Simulation summary

DFT (PBEsol) gives a (001)-oriented slab of YbSi (ytterbium silicide) (around 8 angstroms thick, outermost silicon swapped out for arsenic) an average nearest-neighbor distance ⟨dNN⟩ of 2.714 angstrom, a vertical height h between the lowest and highest atoms of 5.841 angstrom and a separation between a replacement atom and the closest atom in the rest of the thin film of 2.438 angstrom.

DFT-LDA gives the (010) facet of marcasite FeTe2 (space group #58) (t_film = 15.2 Å) (remark: doubtful) an average nearest-neighbor distance ⟨dNN⟩ of 2.462 angstrom, a film thickness t from the outermost nuclear positions of 14.19 angstrom and a minimum interatomic distance of 2.373 angstrom.

DFT (PBEsol) predicts that the (110) facet of Ni-Au-Sn compound Ni2AuSn (space group #225) (t_film = 4.3 Å) has an average nearest-neighbor distance ⟨dNN⟩ of 2.579 angstrom, a film thickness t from the outermost nuclear positions of 2.595 angstrom and a minimum interatomic distance of 2.573 angstrom.

DFT (PBEsol) predicts that the (100) facet of YNbO4 (yttrium niobium oxide) (space group #4) (t_film = 15.3 Å) has an average nearest-neighbor distance ⟨dNN⟩ of 1.988 angstrom, a film thickness t from the outermost nuclear positions of 14.69 angstrom and a minimum interatomic distance of 1.803 angstrom.

r2SCAN meta-GGA predicts that the (110) facet of NaCl-type STh (t_film = 6.0 Å) has an average nearest-neighbor distance ⟨dNN⟩ of 2.801 angstrom, a film thickness t from the outermost nuclear positions of 4.152 angstrom and a minimum interatomic distance of 2.733 angstrom.

r2SCAN+D3(BJ) predicts that a two-dimensional (2D) nanosheet of InGaSe2 (indium gallium selenide) (space group #164) (1-layer slab) has an average nearest-neighbor distance ⟨dNN⟩ of 2.556 angstrom, a vertical height h between the lowest and highest atoms of 5.074 angstrom and a lattice parameter a of 3.876 angstrom.

PBE+D3(BJ) gives a two-dimensional (2D) nanosheet of SeTeV (space group #164) (1-layer slab) an average nearest-neighbor distance ⟨dNN⟩ of 2.558 angstrom, a vertical height h between the lowest and highest atoms of 3.355 angstrom and a lattice parameter a of 3.420 angstrom.

r2SCAN meta-GGA predicts that the (11-20) facet of Mg4SSe3 (space group #187) (t_film = 11.1 Å) has an average nearest-neighbor distance ⟨dNN⟩ of 2.527 angstrom, a film thickness t from the outermost nuclear positions of 9.266 angstrom and a minimum interatomic distance of 2.434 angstrom.